With hybrid DFT (HSE06), we obtain for Zn$_2$NiCuSi [P2/m] a heat of formation of -0.19 eV per atom.

Calculations on Tl$_2$CaBr$_4$ [C2/m] with DFT (r2SCAN) yield a heat of formation of -1.66 eV per atom.